Bi3SbTe2 (C2/c)
functional: SevenNet-0 (machine-learned potential)
remark: doubtful: it relaxed to a cell whose proportions differ from the given one's by over 8%
shear modulus (Hill average): 14.10 GPa
Young's modulus (Hill average): 38.14 GPa
Poisson's ratio (Hill average): 0.352
longitudinal speed of sound in a polycrystal: 2.752 km/s
transverse speed of sound in a polycrystal: 1.314 km/s
elastic Debye temperature: 135.8 K

Al$_4$AsSb$_3$ (No. 156)
functional: DFT (PBEsol)
shear modulus (Hill average): 29.75 GPa
Young's modulus (Hill average): 76.00 GPa
elastic constant C11: 100.1 GPa
elastic constant C12: 38.64 GPa
elastic constant C13: 29.14 GPa

Fe4CoPd2Ni (P4mm)
functional: PET-OMat-S (machine-learned potential)
shear modulus (Hill average): 67.03 GPa
Young's modulus (Hill average): 174.0 GPa
elastic constant C11: 230.0 GPa
elastic constant C12: 58.58 GPa
elastic constant C13: 128.6 GPa
elastic constant C33: 211.9 GPa

MnCoNi$_2$ (No. 123)
functional: PET-OMat-S (machine-learned potential)
shear modulus (Hill average): 83.66 GPa
Young's modulus (Hill average): 213.0 GPa
elastic constant C11: 198.2 GPa
elastic constant C12: 133.9 GPa
elastic constant C13: 123.5 GPa
elastic constant C33: 255.5 GPa